GGA-PBEsol gives HfTa2NbN4 in P-6m2 (+1.2% biaxial strain in the (0001) plane) a strain along the (0001) plane normal of -0.601 %.

GGA-PBE predicts that orthorhombic TiSi in Cmmm, orthorhombic (+2% equibiaxial strain in (001)) (remark: without LO-TO splitting) has a top zone-centre optical mode of 347 cm-1.